1. Sr2ZrTiO6 [I4/m], (100) surface, 5.6 Å film: r2SCAN+D3(BJ) (remark: doubtful: it includes the strain energy of another functional's geometry) surface energy per unit area 1.30 J m⁻²